DFT results

In3NpCl7 (Cm) by r2SCAN+rVV10 shifted to the HSE06 gap → long-wavelength index of refraction 2.16, ε_inf 4.65, optical constant n at 589 nm 2.39, birefringence in the long-wavelength limit 0.124, 589 nm birefringence 0.206, lowest photon energy with direct absorption coefficient α_dir ≥ 1 μm⁻¹ 1.64 eV
Na3AuO (Pm-3m) by HSE06 → calculated band gap 1.81 eV
ThCr2Si2-type RbCo2Se2 by r2SCAN → effective mass of electrons in the (001) plane 5.3 m_0, me* along c 15 m_0
RhBrCl2 (C2/m) by r2SCAN+rVV10 → dNN(Rh–Cl) 2.35 angstrom, dNN(Rh–Br) 2.47 angstrom
Ti6AlSb (Amm2) by r2SCAN → shear elastic modulus 54.4 GPa, Young's modulus 142 GPa, Poisson ratio 0.30, theoretical density 5.24 g/cm^3, bulk modulus under hydrostatic loading 120 GPa, Ranganathan–Ostoja-Starzewski anisotropy index 0.44
Pd2CuAg5 (Pbam) by r2SCAN → average Bader charge of Pd -0.25 e, average Bader charge of Cu 0.20 e, average Bader charge of Ag 0.06 e
EuNpO4(OH)·H2O (P-1) by r2SCAN → ρλ product along the least favorable axis 610 ×10⁻¹⁶ Ω m², current spin polarization 100 %
C8H2ClIN2S2Se2 (Pc) by r2SCAN+rVV10 → Cl 3p PDOS per atom integrated over occupied states 5.0, occupied Cl 3p band center relative to the valence band maximum -5.25 eV
Mn2P2S7 (C2) by r2SCAN → Mn 3d PDOS per atom integrated over occupied states 5.3, occupied Mn 3d band center relative to the valence band maximum -2.56 eV, P 3p PDOS per atom integrated over occupied states 2.8, S 3p PDOS per atom integrated over occupied states 4.6, occupied S 3p band center relative to the valence band maximum -2.77 eV
ScPdAgIn (F-43m) by r2SCAN → bulk modulus 113 GPa
AgGeTe2 (Pmn21) by r2SCAN+rVV10 → centre of gravity of the occupied Te 5s states with respect to the Fermi energy -11.32 eV, Te 5p PDOS per atom integrated over occupied states 4.3, centre of gravity of the occupied Te 5p states with respect to the Fermi energy -2.79 eV
Na4CePu3S8 (R-3m) by r2SCAN → S 3p PDOS per atom integrated over occupied states 4.7, occupied S 3p band center relative to the valence band maximum -3.26 eV
Ca2YbSbO6 (Pc) by HSE06 → calculated band gap 4.59 eV
La8NiAl2 (C2/m) by r2SCAN → ΔEf -0.23 eV atom⁻¹
K2TlYO4 (P2/m) by r2SCAN → Bader volume averaged over K sites 18.1 Å³, Bader volume averaged over Tl sites 16.8 Å³, Bader volume averaged over Y sites 12.6 Å³, Bader volume averaged over O sites 15.3 Å³
WO(SO4)2 (P21/c) by r2SCAN+rVV10 → shear elastic modulus 12.1 GPa, Young's modulus 29.6 GPa, Poisson ratio 0.22, theoretical density 4.04 g/cm^3, bulk modulus under hydrostatic loading 17.0 GPa, Ranganathan–Ostoja-Starzewski anisotropy index 1.9